* Heusler AlCu₂Ti, +1.6% biaxial strain in the (001) plane: PET-OMat-S (machine-learned potential) lowest ω_opt(Γ) (< 0 if imaginary) 137.3 cm-1
* BaCaLi₂Zn₂ [P3̄m1]: hybrid DFT (HSE06) lowest ω_opt(Γ) (< 0 if imaginary) 50.01 cm-1
* O₅Ra₄Sr [I4/m]: DFT (PBEsol) lowest ω_opt(Γ) (< 0 if imaginary) -75.55 cm-1, average high-frequency dielectric constant 4.380, long-wavelength refractive index n∞ averaged over polarisation directions 2.093, birefringence n∥ − n⊥ relative to the optic axis 0.009
* MoO₃-II [P2₁/m], +4.5% biaxial strain in the (001) plane: rVV10 lowest ω_opt(Γ) (< 0 if imaginary) 97.18 cm-1
* SrCaAuP [F-43m]: DFT (LDA) lowest ω_opt(Γ) (< 0 if imaginary) 80.25 cm-1
* SiTa₂ [I4/mcm], -1.2% uniaxial strain along [100]: MACE-MPA-0 (machine-learned potential) lowest ω_opt(Γ) (< 0 if imaginary) 90.57 cm-1
* Ir₂MoTi₃ [Cmmm], -0.5% biaxial strain in the (001) plane: DFT (PBEsol) lowest ω_opt(Γ) (< 0 if imaginary) 112.6 cm-1
* O₄Sn₃ [P2₁/c]: rVV10 lowest ω_opt(Γ) (< 0 if imaginary) 70.46 cm-1
* As₂BrClPb₄ [P2/m]: DFT (r2SCAN) lowest ω_opt(Γ) (< 0 if imaginary) 32.34 cm-1
* VCu2 [Immm]: DFT (PBEsol) lowest ω_opt(Γ) (< 0 if imaginary) 131.8 cm-1
* Y2GeC [R-3m]: PET-OMat-S (machine-learned potential) lowest ω_opt(Γ) (< 0 if imaginary) 93.62 cm-1
* InTe [Pnnm]: DFT (PBEsol) lowest ω_opt(Γ) (< 0 if imaginary) 18.55 cm-1